## reaction Ir(C2H4)2Cp(g) + 2 H2(g) → Ir(s) + 5/6 CpH(g) + 11/6 C2H4(g) + 7/6 CH4(g)
ωB97M-V with measured sublimation enthalpies results
remark: this method missed its lab check
298 K reaction enthalpy: -1.22 eV

## reaction Ni(EtCp)2(g) + 2 SiH2I2(g) → NiSi2(s) + 2 cyclo[C(CHCH3)CHCHCHCH](g) + 3 H2(g) + 2 I2(g)
ωB97M-V with measured sublimation enthalpies and rev-vdW-DF2's formation energy of the solid results
remark: this method missed its lab check
298 K reaction enthalpy: 3.14 eV